Calculated properties

When TiAgZn (P63/mmc) is calculated with GGA-PBEsol, the ρ is 7.99 g/cm3 and the density of states at the Fermi level is 0.56 per eV per atom. We ran r²SCAN on CeCoGa (Pnma) and found that its ρ is 8.30 g/cm3, its energy relative to competing phases is 94 meV/atom, its cohesive energy (E_coh) is 4.27 eV per atom and its density of states at the Fermi level is 0.57 per eV per atom. We ran r²SCAN on MgTiRh2 (Fm-3m) and found that its ρ is 7.97 g/cm3, its energy relative to competing phases is 10 meV/atom, its cohesive energy (E_coh) is 5.15 eV per atom and its density of states at the Fermi level is 0.14 per eV per atom. We ran r²SCAN+U+rVV10 on K2Mn3Br2Cl6 (R-3m) and found that its ρ is 2.88 g/cm3 and its energy relative to competing phases is 22 meV/atom. We ran r²SCAN on Na2V3O6 (Cm) and found that its ρ is 3.96 g/cm3, its energy relative to competing phases is 32 meV/atom and its cohesive energy (E_coh) is 5.49 eV per atom. We ran r²SCAN on Mn2FeTaO6 (R3) and found that its ρ is 6.63 g/cm3 and its energy relative to competing phases is 37 meV/atom. When chalcopyrite silver selenogallate (I-42d) is calculated with r²SCAN+D4, the ρ is 5.68 g/cm3 and the energy relative to competing phases is -33 meV/atom. Measurements on it find a density of 5.84 g/cm³ (chalcopyrite, X-ray). When BaAgAs (P63/mmc) is calculated with r²SCAN, the ρ is 6.36 g/cm3, the energy relative to competing phases is -79 meV/atom and the cohesive energy (E_coh) is 3.54 eV per atom.